Computed values

r²SCAN+rVV10 gives a ferroelectric Pca2_1 Hf0.5Zr0.5O2(001) film sandwiched between W(110) electrodes under short-circuit conditions (8 cation planes thick, ordered alloy, bcc W strained to fit the film, abrupt single-domain model, polarization counted from cubic fluorite, with Ti in place of the metal of the electrode's first plane at its top interface, polarized toward the top interface, at the interface that the polarization points away from) (remark: not checked against measurements) a number of contacts per unit area between film O and electrode W atoms of 18.9 per nm², a shortest O(film)–W(electrode) distance of 2.08 Å, an average O(film)–W(electrode) contact distance of 2.19 Å, a number of contacts per unit area between film Zr and electrode W atoms of 13.9 per nm², a shortest Zr(film)–W(electrode) distance of 2.91 Å and an average Zr(film)–W(electrode) contact distance of 3.37 Å.